Within optB88-vdW, the (010) surface of PtPdGe2 (space group Pmc21) (18.4 Å film) is found to have a work function φ of 4.97 eV.